Q: What does DFT-HSE06 give for ordered Hf₀.₅Zr₀.₅O₂ (space group P4̄m2)?
A: The theoretical Eg is 5.89 eV.